Compound & Space group & System & Theory & Result \\
\hline
TiHg & - & (101)-oriented slab, ≈14 Å thick, Hg → Ag substitution at the outermost Hg sites & HSE12 & density of states N(E) averaged over approximately E$_F$ ± 0.2 eV 0.372 states/eV per atom; spin polarization around the Fermi energy 19.49 %; largest atomic spin magnetic moment 1.738 μB \\
monoclinic SrTeF$_6$ & C2/m & - & HSE06 & minimum distance between any two atoms 2.071 Å \\